Relaxed structures from a DFT study of K on Al's site in YAl3N4 (Cm)

They can include metastable forms and reference structures, such as a clean host or a free molecule. Learned potentials proposed many of the starting structures, and made any amorphous part.

A periodic cell (Al26KN36Y9), relaxed in DD-RSH-CAM:
72
Lattice="0 -9.8123 0 9.1326 0 5.0285 -8.6343 -4.9061 5.0669" pbc="T T T"
N 0.118 -8.184 1.293
N 0.172 -4.919 1.326
N 0.128 -1.654 1.314
Al 1.827 -8.193 2.035
Al 1.84 -1.642 2.041
Al 1.873 -4.917 2.071
Al -1.332 -1.649 2.448
Al -1.321 -8.177 2.458
Al -1.292 -4.927 2.454
N -1.226 -9.828 3.433
N -1.185 -6.549 3.435
N 4.724 -4.907 3.427
N -1.194 -3.288 3.426
N 4.655 -8.169 3.493
N 4.685 -1.642 3.458
N 1.289 -8.232 3.841
N 1.306 -4.915 3.935
N -4.695 -3.261 3.928
N 1.295 -1.617 3.872
N -4.595 -9.811 3.997
N -4.642 -6.554 3.969
Al 0.447 -3.244 4.327
Al 0.4 -9.819 4.396
Al 0.431 -6.618 4.438
Al -5.503 -11.423 4.509
N 6.966 -9.811 4.47
Al -5.5 -8.184 4.496
Al -5.493 -4.923 4.5
Al 6.325 -4.898 4.455
Al 6.196 -8.087 4.605
Al 6.222 -1.734 4.572
Y -2.766 -13.049 4.991
Y 3.164 -11.433 5.033
Y -2.71 -6.543 5.038
Y 3.227 -4.91 5.03
Y -2.678 -9.806 5.08
Y 3.107 -8.165 5.07
Y -8.595 -4.927 5.07
N -2.935 -4.868 6.221
N 0.416 -12.674 6.344
N 0.397 -6.899 6.343
N 3.444 -3.261 6.333
N -2.559 -11.467 6.412
N 3.374 -9.812 6.386
N -2.523 -8.164 6.415
N 3.435 -6.526 6.367
N -5.805 -11.459 6.52
N 0.131 -9.852 6.506
N -5.801 -8.18 6.524
N -5.926 -4.918 6.496
N 6.067 -4.908 6.512
N 6.021 -8.153 6.584
N 6.027 -1.664 6.566
Al -0.875 -11.361 7.142
Al -0.78 -8.202 7.082
Al 5.093 -3.286 7.124
Al 5.061 -9.812 7.157
Al 5.082 -6.528 7.155
K -0.703 -4.823 7.252
Al -4.038 -11.466 7.528
Al 1.91 -9.809 7.508
Al -4.015 -8.168 7.515
Al 1.948 -6.608 7.454
Al -4.167 -4.897 7.497
Al 2.097 -3.216 7.552
N 1.994 -4.907 8.435
N 2.045 -11.415 8.517
N 2.039 -8.199 8.512
N -1.435 -11.463 9.02
N -1.416 -8.165 9.013
Y 0.509 -11.447 10.078
Y 0.517 -8.194 10.079

A periodic cell (Al26KN36Y9, charge -1, net moment 1 μB), relaxed in DD-RSH-CAM with forces of up to 0.12 eV/Å left:
72
Lattice="0 -9.8123 0 9.1326 0 5.0285 -8.6343 -4.9061 5.0669" pbc="T T T"
N 0.11 -8.176 1.304
N 0.166 -4.92 1.328
N 0.119 -1.664 1.327
Al 1.818 -8.202 2.034
Al 1.831 -1.634 2.042
Al 1.869 -4.918 2.071
Al -1.343 -8.182 2.448
Al -1.354 -1.644 2.439
Al -1.293 -4.927 2.463
N -1.226 -9.828 3.443
N -1.182 -6.551 3.442
N 4.721 -4.909 3.427
N -1.19 -3.288 3.434
N 4.66 -8.18 3.491
N 4.688 -1.637 3.456
N 1.301 -8.238 3.848
N -4.727 -13.072 3.928
N 1.301 -4.914 3.939
N 1.307 -1.612 3.881
N -4.602 -9.812 4.008
N -4.671 -6.559 3.968
Al 0.45 -3.232 4.331
Al 0.402 -9.819 4.403
N 7.057 -9.813 4.396
Al 0.433 -6.632 4.44
Al -5.518 -11.42 4.512
Al -5.515 -8.19 4.501
Al -5.516 -4.925 4.512
Al 6.326 -4.899 4.457
Al 6.279 -1.631 4.55
Al 6.254 -8.197 4.586
Y -2.791 -13.039 4.967
Y 3.187 -11.433 5.035
Y -2.735 -6.558 5.015
Y 3.223 -4.911 5.027
Y 9.11 -0.022 5.019
Y -2.68 -9.812 5.086
Y 3.13 -8.17 5.069
N -2.995 -4.873 6.157
N 0.426 -12.653 6.342
N 0.405 -6.924 6.338
N 3.43 -3.267 6.332
N -2.559 -11.477 6.412
N 3.368 -9.813 6.396
N -2.525 -8.163 6.414
N 3.421 -6.524 6.365
N -5.809 -11.46 6.525
N 0.121 -9.854 6.508
N -5.806 -8.18 6.53
N -5.93 -4.92 6.506
N 6.059 -4.909 6.526
N 5.997 -8.141 6.616
N 6.001 -1.681 6.601
Al -0.785 -8.201 7.094
K -0.714 -4.818 7.124
Al 5.078 -3.284 7.125
Al -0.877 -11.366 7.152
Al 5.066 -9.815 7.16
Al 5.068 -6.534 7.154
Al -4.029 -11.479 7.541
Al 1.895 -9.809 7.507
Al -4.007 -8.161 7.528
Al 1.936 -6.605 7.457
Al -4.153 -4.9 7.502
Al 2.087 -3.222 7.557
N 1.984 -4.91 8.428
N 2.033 -11.414 8.52
N 2.027 -8.203 8.517
N -1.442 -11.46 9.021
N -1.423 -8.169 9.011
Y 0.492 -11.452 10.08
Y 0.499 -8.19 10.081

A periodic cell (Al26KN36Y9, charge -2), relaxed in DD-RSH-CAM with forces of up to 0.11 eV/Å left:
72
Lattice="0 -9.8123 0 9.1326 0 5.0285 -8.6343 -4.9061 5.0669" pbc="T T T"
N 0.109 -8.163 1.306
N 0.174 -4.906 1.319
N 0.11 -1.652 1.306
Al 1.819 -8.191 2.033
Al 1.82 -1.62 2.033
Al 1.873 -4.905 2.075
Al -1.341 -8.17 2.453
Al -1.275 -4.909 2.47
Al -1.341 -1.648 2.452
N -1.229 -9.815 3.444
N -1.167 -6.535 3.445
N 4.73 -4.909 3.422
N -1.168 -3.28 3.445
N 4.659 -8.178 3.493
N 4.657 -1.641 3.496
N 1.298 -8.224 3.839
N 1.299 -1.584 3.839
N 1.322 -4.903 3.931
N -4.673 -13.07 3.96
N -4.594 -9.812 4.012
N -4.677 -6.554 3.959
Al 0.404 -9.811 4.4
N 7.032 -9.811 4.443
Al 0.452 -6.608 4.441
Al 6.339 -4.906 4.443
Al 0.451 -3.202 4.44
Al -5.509 -11.436 4.498
Al -5.51 -8.189 4.498
Al -5.517 -4.906 4.505
Al 6.256 -8.183 4.589
Al 6.256 -1.628 4.59
Y -2.741 -13.065 5.004
Y -2.745 -6.569 5
Y 3.235 -4.908 5.032
Y 3.119 -11.457 5.071
Y -2.672 -9.813 5.104
Y 3.12 -8.172 5.07
N -3.032 -4.912 6.168
N 0.433 -12.7 6.327
N 0.436 -6.927 6.326
N -2.53 -11.479 6.418
N 3.372 -9.814 6.397
N -2.529 -8.151 6.419
N 3.43 -6.529 6.362
N 3.431 -3.288 6.363
N -5.801 -11.455 6.523
N 0.113 -9.813 6.506
N -5.799 -8.169 6.523
N -5.94 -4.905 6.502
N 6.07 -4.908 6.534
N 6.001 -8.131 6.627
N 6.002 -1.682 6.625
Al -0.775 -11.43 7.081
Al -0.774 -8.196 7.08
Al 5.073 -6.53 7.15
Al 5.072 -9.813 7.162
K -0.766 -4.909 7.163
Al 5.075 -3.284 7.15
Al -4.01 -11.48 7.537
Al 1.888 -9.816 7.502
Al -4.009 -8.15 7.537
Al 1.945 -6.596 7.461
Al -4.179 -4.91 7.516
Al 1.944 -3.224 7.459
N 1.986 -4.91 8.433
N 2.036 -11.426 8.512
N 2.036 -8.208 8.512
N -1.428 -11.466 9.014
N -1.43 -8.155 9.014
Y 0.5 -11.445 10.069
Y 0.499 -8.18 10.068
Y 0.467 -4.908 10.076

A periodic cell (Al26KN36Y9, charge -1, net moment 1 μB), relaxed in DD-RSH-CAM with forces of up to 0.19 eV/Å left:
72
Lattice="0 -9.8123 0 9.1326 0 5.0285 -8.6343 -4.9061 5.0669" pbc="T T T"
N 0.119 -8.174 1.294
N 0.179 -4.907 1.315
N 0.12 -1.641 1.293
Al 1.829 -8.182 2.037
Al 1.83 -1.63 2.037
Al 1.876 -4.906 2.075
Al -1.317 -8.167 2.462
Al -1.274 -4.909 2.459
Al -1.317 -1.651 2.46
N -1.227 -9.815 3.435
N -1.169 -6.534 3.434
N 4.732 -4.91 3.421
N -1.17 -3.281 3.434
N 4.657 -8.17 3.492
N 4.655 -1.65 3.494
N 1.286 -8.219 3.836
N 1.285 -1.591 3.836
N 1.328 -4.905 3.929
N -4.589 -9.813 3.995
N -4.646 -6.554 3.961
N -4.642 -3.259 3.962
Al 0.4 -9.811 4.398
Al 0.448 -6.593 4.441
Al 6.338 -4.907 4.441
Al 0.448 -3.219 4.44
Al -5.496 -11.439 4.49
N 6.939 -9.813 4.513
Al -5.496 -8.187 4.491
Al -5.492 -4.907 4.494
Al 6.197 -8.074 4.607
Al 6.197 -1.739 4.607
Y -2.715 -6.562 5.023
Y 3.238 -4.908 5.034
Y -2.712 -3.264 5.027
Y 3.1 -11.457 5.067
Y -2.672 -9.811 5.094
Y 3.101 -8.172 5.067
Y -8.597 -4.909 5.059
N -2.98 -4.913 6.225
N 0.412 -12.733 6.334
N 0.415 -6.896 6.334
N -2.529 -11.472 6.418
N 3.376 -9.814 6.386
N -2.528 -8.159 6.42
N 3.44 -6.536 6.362
N 3.441 -3.28 6.362
N -5.799 -11.455 6.516
N 0.125 -9.814 6.504
N -5.799 -8.171 6.515
N -5.936 -4.906 6.493
N 6.074 -4.908 6.517
N 6.025 -8.146 6.59
N 6.026 -1.668 6.59
Al -0.772 -11.429 7.07
Al -0.771 -8.198 7.069
Al 5.065 -9.813 7.156
Al 5.084 -6.526 7.152
Al 5.085 -3.289 7.152
K -0.764 -4.91 7.306
Al -4.019 -11.47 7.52
Al 1.9 -9.816 7.502
Al -4.019 -8.162 7.521
Al 1.951 -6.599 7.455
Al -4.195 -4.911 7.509
Al 1.95 -3.221 7.453
N 1.999 -4.91 8.439
N 2.045 -11.43 8.506
N 2.045 -8.204 8.507
N -1.422 -11.47 9.015
N -1.423 -8.154 9.014
Y 0.516 -11.442 10.067
Y 0.514 -8.184 10.066
